We ran r2SCAN on C₂HfTi (No. 166) and found that its compression modulus is 250 GPa.

We ran r2SCAN on the AgAlS₄Zn₂ (101) surface (No. 121) (remark: may be polar) and found that its surface energy γ is 0.8 J m⁻².

When LiN₂P (No. 122) is calculated with r²SCANh, the formation energy per atom is -1.0 eV per atom.

When Ga₃Ti₅ (No. 140) is calculated with r2SCAN, the density is 5.65 g/cm^3, the decomposition energy (negative if stable) is 52 meV per atom, the cohesion energy is 4.45 eV per atom and the Fermi-level density of states is 0.62 per eV per atom.